Computed values

Crystal & Symmetry & Case & Functional & Remark & ΔH$_f$ [eV/atom] \\
\hline
BaSr$_3$Zr$_4$O$_{12}$ & Amm2, orthorhombic & - & LAK & doubtful: it includes the strain energy of another functional's geometry & -3.6 \\
CaLi$_4$P$_2$ & Cmmm, orthorhombic & - & r2SCAN & - & -0.7 \\
Ti$_3$S$_3$Se$_2$Te & P3m1, trigonal & - & optB88-vdW & doubtful: it includes the strain energy of another functional's geometry & -1.4 \\
Mg$_2$ScN & R$\bar{3}$m, rhombohedral & - & RPA@r2SCAN & - & -0.4 \\
SnAg$_3$Au$_3$In$_5$ & P3m1, trigonal & - & WC & doubtful: it includes the strain energy of another functional's geometry & 0.0 \\
Sr$_3$Ta$_2$ZrO$_9$ & P$\bar{3}$m1, trigonal & - & PBEsol & - & -3.1 \\
AgAuTl2Te8 & P-1 & - & PBEsol & - & 0.0 \\
Sr$_3$MnN$_3$ & P6$_3$/m, hexagonal & in the ferromagnetic phase & mBEEF & doubtful: it includes the strain energy of another functional's geometry & -0.8 \\
V3C & Pmmn & - & PBEsol & - & -0.3 \\
NbTa$_2$W$_5$ & Pm, monoclinic & - & r2SCAN+SOC & doubtful: it includes the strain energy of another functional's geometry & -0.1 \\
CrB$_3$ & R$\bar{3}$m, rhombohedral & - & HSE06 & doubtful: it includes the strain energy of another functional's geometry & 0.0 \\
Hf$_2$Ir$_2$Co$_2$InSn & P$\bar{4}$m2, tetragonal & - & PBEsol & - & -0.5 \\
YTiCu$_6$ & Pmm2, orthorhombic & - & r2SCAN & - & -0.1 \\
Hf$_4$NiP & P4/mcc, tetragonal & - & HSE06 & - & -0.7 \\
MgGaScSe2STe & P1 & - & r2SCAN & - & -1.2 \\
C$_5$H$_4$F$_2$OS$_2$ & C2/c, monoclinic & - & rVV10 & - & -0.5 \\